monoclinic Hf0.5Zr0.5O2, space group P21/c, doped with lanthanum (6.25% of cation sites) and containing 1.56% compensating oxygen vacancies, Hf15Zr15La2O63 SQS supercell, one configuration, matched to the polar phase's (001) plane at -1% biaxial strain, own lowest-energy orientation | r2SCAN+rVV10 (remark: not checked against measurements) | relative energy with respect to the ferroelectric Pca2_1 film: -5.2 meV per formula unit
CH2C(O)CHC(CH2)O* + O* → CH2C(O)CHC(CH)O* + OH* on Rh(211) | rev-vdW-DF2 | dTS(C-H), breaking bond: 1.61 Å | forming H-O bond distance at the TS: 1.11 Å | TS imaginary mode frequency with a frozen slab (absolute value): 751 cm-1 | net charge on the adsorbate at the saddle point (Bader partitioning): -1.41 e | zero-point energy correction to the forward activation energy: -0.16 eV
amorphous InGaZnO_x (In/Ga/Zn molar ratio 4/2/3), O atom (bonded to 2 In and 2 Zn at 1.97 to 2.17 Å), undefected host, quenched structure no. 2 | LAK on r2SCAN geometries (remark: such values missed their lab check; a learned potential made the glass; the sign means little, as η is near 1) | electric quadrupole coupling constant C_Q of the O-17 nucleus: 1.95 MHz
bare, unpassivated (001) surface of the C54 polymorph of TiSi2, Si atom (in C3H9Si; bonded to 3 C, and to Si of the surface) of reacted SiMe3Cl (split into C3H9Si (on Si and Ti) and Cl (on Ti)), surface concentration Γ = 0.64 nm⁻² | PBEsol ΔSCF on r2SCAN+rVV10 geometries (remark: its lab check passed, but had no case like this; the thin slab distorts; the surface is metastable, as it has a lower form; other products may be lower) | binding energy of the Si 2p3/2 photoemission line (zero at the Fermi level, calibrated using one measured line): 100.11 eV | EB(Si 2p3/2) − EB(substrate Si 2p3/2): 0.95 eV
amorphous indium zinc oxide (In:Zn = 5:1 in atomic ratio) with interstitial fluorine, mean over sites, Fermi level at the conduction band minimum, against ½F2 | HISS (remark: a learned potential made the glass; not checked against measurements) | formation energy in charge state -1: -3.48 eV
non-crystalline In-Ga oxide of metal composition In:Ga = 3:1, metal with the most spin at an O vacancy (charge +1) | DFT-r2SCAN (remark: not checked against measurements; a learned potential made the glass; this method's Ga and In couplings were 30 to 70% too small in two measured radicals; the isotropic part lacks core polarization; such forms are almost never the stable ones; most sites may ionize in a larger cell) | isotropic ¹¹⁵In hyperfine coupling (mean over 6 sites where that is In): 2433 MHz | ¹¹⁵In isotropic hyperfine parameter a_iso (lower end of the range over 6 sites where that metal is In): 959 MHz | maximum isotropic ¹¹⁵In hyperfine coupling constant among 6 sites where that atom is In: 5305 MHz | scatter (1σ) of the isotropic ¹¹⁵In hyperfine coupling (over 6 sites where that is In): 1559 MHz
a-SiO2 (4.1 OH/nm²), reaction benzotriazole → C6H4N3* + H* (by N-H scission, opening one of the surface's Si-O bonds), 1.45 nm² periodic slab model | optB88-vdW//r2SCAN+rVV10 (remark: r2SCAN+rVV10 missed its lab check on barriers; one patch of a glass that a learned potential made; the slab has a lower form) | barrier height measured from the adsorbed state: 1.91 eV | TS energy relative to separated reactants: 0.25 eV
single Cl atom inserted into amorphous MoN, averaged over supercells, no ZPE correction | DFT-r2SCAN (remark: not checked against measurements; leaves out a cell with no converged saddle; for H in metallic glasses such barriers are mostly above the measured ones; a learned potential made the glass) | overall activation barrier per atom for permeation from Cl2 in the gas phase: 3.25 eV
the reaction MoO2Br2* + Al* → MoO2Br* + AlBr* on Mo(110) | harmonic transition-state theory on rev-vdW-DF2 (remark: this method missed its lab check on barriers; close to its periodic image, so may depend on the cell's size) | log10 of the forward rate constant in site⁻¹ s⁻¹ at 200 °C and unit coverages: 3.2 | log10 of the forward rate constant in site⁻¹ s⁻¹ at 300 °C and unit coverages: 4.9 | log10 of the forward rate constant in site⁻¹ s⁻¹ at 400 °C and unit coverages: 6.1 | log₁₀(k_−1/s⁻¹), reverse step, per site with θ = 1 for each reacting adsorbate, T = 300 °C: 7.2
amorphous Al2O3 with one added Sb atom, ground-state site in each structural model, averaged over models | DFT-r2SCAN (remark: not checked against measurements; a learned potential made the glass) | (+3/+1) defect level above the top of the valence band: 1.75 eV | (+1/0) defect level above the top of the valence band: 2.80 eV | acceptor ionization energy (0/-1): 2.89 eV
t-ZrO2 (space group P42/nmc) co-doped with 12.5% Al and 6.25% Ge on cation sites plus 3.12% compensating V_O per O site, fully relaxed, single Zr26Al4Ge2O62 SQS | DFT-HSE06 (remark: the same calculation in r2SCAN+rVV10 missed its lab check; the tetragonal cell is distorted, and is tetragonal only on average) | mean static relative permittivity at constant strain: 24.2 | lowest principal low-frequency permittivity at constant strain, electronic plus ionic: 19.4 | intermediate principal value of the clamped static dielectric tensor: 24.2 | largest principal static relative permittivity ε^S: 29.0
SiHI3_ad → SiHI2_ad + I_ad on IrSi (011) (Si-terminated, axes b < a < c) | optB88-vdW//rev-vdW-DF2 (remark: the same calculation in rev-vdW-DF2 missed its lab check; it probably has a faster way to split; a reactant or product has no intact minimum) | apparent activation barrier, referenced to the gas-phase reactant: -0.80 eV
cubic diamond (carbon), Zn_i, -1 charge state with 1 unpaired e⁻, excluding scattering by free carriers | PBEsol (partly with r2SCAN force constants) + T-matrix and Boltzmann transport (remark: the same calculation in r2SCAN missed its lab check on dopants that give free carriers; leaves out scattering by the defect's spin or reorientation; from a small supercell, whose images affect the defect strongly) | phonon thermal conductivity at room temperature and a defect density of 1 × 10¹⁷ cm⁻³: 2290 W/m·K | κ_lat(300 K) at a defect concentration of 1×10¹⁸ cm⁻³: 2090 W/m·K | lattice thermal conductivity κl (300 K, 1e19 defects/cm³): 1340 W/m·K | lattice heat conductivity for 1 × 10²⁰ defects per cubic centimetre at room temperature: 453 W/m·K
TiNi2Cu (Pmmn), at the r2SCAN equilibrium geometry, lattice constants ordered a < c < b | PBEsol + Boltzmann transport with a constant mean free path (remark: not checked against measurements) | orbital magnetoresistance with the field perpendicular to the current (three-axis average, field × mean free path = 100 T nm): 0.69 % | orbital magnetoresistance with the field perpendicular to the current (three-axis average, field × mean free path = 1000 T nm): 27 % | orbital Δρ/ρ (B ∥ I, three-axis average, Bℓ = 100 T nm): 0.30 % | orbital Δρ/ρ (B ∥ I, three-axis average, Bℓ = 1000 T nm): 7.9 %
reaction 13 Al(C2H5)3(g) + 3 TiF4(g) → Ti3Al(s) + 12 Al(C2H5)2F(g) + 15/2 C2H4(g) + 15/2 C2H6(g) | ωB97M(2) with measured sublimation enthalpies and rev-vdW-DF2's formation energy of the solid (remark: the same calculation in ωB97M-V missed its lab check) | ΔH_rxn(298 K): -1.81 eV
Y3Ni6Ga2 (Im-3m), r2SCAN structure | r2SCAN with spin–orbit coupling | vF (Fermi-surface average): 2.36 ×10⁵ m/s
YAg2In (Fm-3m), r2SCAN structure | r2SCAN with spin–orbit coupling + Boltzmann transport with a constant relaxation time (remark: the same calculation in r2SCAN missed its lab check on Hall coefficients for a constant mean free path; the mean Hall coefficient's sign depends on the scattering that is assumed) | normal Hall coefficient at 295 K (low field, negative for n-type conduction): -0.855 ×10⁻¹⁰ m³/C
ZrO2 (P42/nmc), Ba on Zr's site, with the pure elements as reservoirs | DFT-HSE06 (remark: a hybrid suits this metal reservoir poorly; not checked against measurements) | formation energy for EF in the middle of the band gap: 5.75 eV | equilibrium charge state for a mid-gap Fermi level: -2 e | formation energy at the VBM for charge state 0: 7.81 eV | formation energy at the VBM for charge state -2: 11.49 eV
a-HfO2 (6.7 OH/nm²), tricarbonyl(trimethylenemethane)ruthenium adsorbed on a full inhibitor layer of bis(dimethylamino)dimethylsilane (bound by SiMe2(NMe2)2 + H* → SiC4H12N* + C2H7N; 1.7 per nm²), 1.19 nm² periodic slab model | transition-state theory on ωB97M-V//r2SCAN+rVV10 (remark: not checked against measurements; one patch of a glass that a learned potential made; with estimated vibrations) | log10 of the molecular desorption rate constant in s⁻¹ at 150 °C: 11.3 | log10 of the molecular desorption rate constant in s⁻¹ at 250 °C: 12.5
2-atom Ag cluster on the clean buckled-dimer Ge(100)-p(2×2) surface, lowest-lying isomer found, unreacted with the support | HSE06+D3(BJ)//r2SCAN+rVV10 (remark: the same calculation in r2SCAN+rVV10 missed its lab check) | binding energy per atom relative to free atoms (positive = bound): 2.37 eV
GeAsSe (Pnna), O_i | DFT-HSE06 | shortest O–As bond length, q = 0: 1.80 Å | shortest O–Ge bond length, q = -2: 1.82 Å
IrAl (Pm-3m), free-standing (110) nanofilm (thickness 0.64 nm), slab of 3 atomic layers, ordered H adlayer (7.9 atoms/nm²) on the top surface | RPBE on rescaled r2SCAN geometries (remark: not checked against measurements) | energy of adsorption per hydrogen atom from 1/2 H2, negative when bound, neglecting zero-point vibrations: -0.50 eV
Mo(HF)(NH)F4* on the Mo/N-terminated β-Mo2N(001) surface | RPBE//rev-vdW-DF2 (remark: the same calculation in rev-vdW-DF2 missed its lab check; a bond is so stretched that an adsorbate may be little more than its pieces; some starts fell apart, so it may be short-lived) | energy of formation from Mo(s), HF(g), NH3(g) and H2(g): -2.43 eV
amorphous InGaZnO4, Zn atom (bonded to 4 O at 1.93 to 2.09 Å), defect-free, quenched sample 7 | LAK on r2SCAN geometries (remark: such values missed their lab check; a learned potential made the glass) | ⁶⁷Zn quadrupolar coupling constant C_Q: 17.9 MHz
N on O's site in amorphous In-Ga-Zn oxide (In:Ga:Zn = 5:1:3), at an O site originally bonded to Zn at 1.91 Å, Zn at 1.98 Å, In at 2.16 Å, In at 2.23 Å | DFT-HSE06 (remark: a learned potential made the glass; not checked against measurements, and a related check on crystals missed; one site in one model) | O-vacancy filling reaction energy vs. ½N2 (q_empty = 0, q_filled = -1, EF at CBM, favorable below zero): 0.00 eV | O-vacancy filling reaction energy vs. ½N2 (q_empty = +2, q_filled = -1, EF at CBM, favorable below zero): 0.66 eV
the gas-phase ion-pair formation e⁻ + GeF(OH) → GeF⁺ + OH⁻ + e⁻ | r2SCAN-D4//ωB97X-D3(BJ) (remark: not checked against measurements) | thermodynamic threshold (T = 0 K): 10.58 eV
B-tantala, Na_Ta, at the chemical-potential limit giving the lowest formation energy, Δμ(Na) = -3.26 eV, Δμ(Ta) = -8.07 eV (elemental references) | r2SCAN with HSE06 band edges (remark: not checked against measurements) | formation energy for EF in the middle of the band gap: 4.13 eV
amorphous WO3 with an OH density of 4.1 nm⁻², as a model of native W oxide, reaction [C4H12NSi]H* + MoCl5 → [C4H12NSi]MoCl4* + HCl at a full inhibitor layer of bis(dimethylamino)dimethylsilane (bound by SiMe2(NMe2)2 + 2 H* → SiC4H13N* + C2H7N; 2.0 per nm²), less one molecule per cell,, 10 Pa gas pressure, 1.46 nm² cell | transition-state theory on HSE06-D3(BJ)//r2SCAN+rVV10 (remark: not checked against measurements; from a constrained structure, not a true saddle; one patch of a glass that a learned potential made; with estimated vibrations) | log10 of the surface reaction rate constant relative to the adsorbed state, k in s⁻¹, T = 400 °C: -12.4
pristine Cu(111), reaction Hf(OiPr)4 → Hf(OiPr)3* + OiPr* (Hf(OiPr)4 = tetraisopropoxohafnium) at a full inhibitor layer of butanethiol (bound by BuSH → C4H9S* + ½ H2; 6.1 per nm²), 10 Pa gas pressure, 1.48 nm² cell | transition-state theory on rev-vdW-DF2//r2SCAN+rVV10 (remark: not checked against measurements; a structure isn't fully relaxed; a surface atom is drawn up, over an unknown barrier; from a constrained structure, not a true saddle; its electronic state is in doubt; with estimated vibrations) | log10 of the surface reaction rate constant relative to the adsorbed state, k in s⁻¹, T = 250 °C: -28.0
Br atom elimination from YBr2 upon gas-phase electron capture to leave the YBr⁻ anion | ωB97M-V//ωB97X-D3(BJ) (remark: not checked against measurements) | thermodynamic threshold (T = 0 K): 3.56 eV
gaseous W(CO)5⁺, doublet, cation of: pentacarbonyltungsten | ωB97X-D3(BJ) | center-to-ligand d_min(W–C): 2.006 Å | longest W–C distance from the central atom to a ligand: 2.108 Å | smallest ∠(C–W–C): 84 ° | largest ∠C–W–C: 179 °
dissociative electron ionisation of an isolated SiCl(SH) molecule into SiCl⁺, neutral SH and 2 outgoing electrons | B2GP-PLYP-D3(BJ)//ωB97X-D3(BJ) (remark: not checked against measurements) | thermodynamic threshold (T = 0 K): 10.87 eV